Computed values

bare anatase TiO₂ (101) slab, reaction Ti(OCH3)* + CH3OH(g) → Ti(OCH3)2* + H* (on O) at a top Ti atom (originally bonded to 5 O), 1.55 nm² cell
functional: HSE06-D3(BJ)//r²SCAN+rVV10
remark: not checked against measurements
ΔE_uptake of the ligand: -1.21 eV